When Cr₂FeAl in F4̄3m is calculated with r2SCAN, the volume is 12.6 Å³ per atom. When Sr₂MgIn in Fm3̄m is calculated with r2SCAN, the PDOS(EF) of strontium 4d orbitals per eV per atom of Sr is 0.60, the PDOS(EF) of indium 5s orbitals per eV per atom of In is 0.024 and the PDOS(EF) of indium 5p orbitals per eV per atom of In is 0.99. When Ti₃Ni₂Si₃ in Cmcm is calculated with r2SCAN, the ε2 at 0.5 eV excluding the intraband (Drude) term is 42, the ε2 at 0.75 eV excluding the intraband (Drude) term is 46, the ε2 at 1 eV excluding the intraband (Drude) term is 31, the ε2 at 1.25 eV excluding the intraband (Drude) term is 27, the ε2 at 1.5 eV excluding the intraband (Drude) term is 22 and the ε2 at 2 eV excluding the intraband (Drude) term is 19. When La₅PtCu₂ in I4/mcm is calculated with r2SCAN, the La 5d orbital occupancy per atom is 2.3, the band center ε_5d − EF of occupied La states is -1.57 eV, the La 4f orbital occupancy per atom is 0.1, the band center ε_4f − EF of occupied La states is -1.49 eV, the Pt 5d orbital occupancy per atom is 8.9 and the band center ε_5d − EF of occupied Pt states is -3.46 eV. We ran r2SCAN on SrPdSn₆ in Amm2 and found that its absorption cross section per unit volume of a small sphere in water from 400 to 700 nm is 12 μm²/μm³ and its absorption cross section per unit volume of a small sphere in water from 700 to 1350 nm is 3.1 μm²/μm³. When Sr₅RhAu₂ in C2/c is calculated with r2SCAN, the theoretical Eg^SOC is 0.00 eV. When La3Rh4Ge4 in I-43m is calculated with r2SCAN, the PDOS(EF) of lanthanum 5d orbitals per eV per atom of La is 1.06, the PDOS(EF) of lanthanum 4f orbitals per eV per atom of La is 0.067, the PDOS(EF) of rhodium 4d orbitals per eV per atom of Rh is 0.86, the PDOS(EF) of germanium 4s orbitals per eV per atom of Ge is 0.019 and the PDOS(EF) of germanium 4p orbitals per eV per atom of Ge is 0.32. We ran r2SCAN on SrCaPt₂Sn₄ in Amm2 and found that its PDOS(EF) of strontium 4d orbitals per eV per atom of Sr is 0.24, its PDOS(EF) of calcium 3d orbitals per eV per atom of Ca is 0.21, its PDOS(EF) of platinum 5d orbitals per eV per atom of Pt is 0.17, its PDOS(EF) of tin 5s orbitals per eV per atom of Sn is 0.068 and its PDOS(EF) of tin 5p orbitals per eV per atom of Sn is 0.27.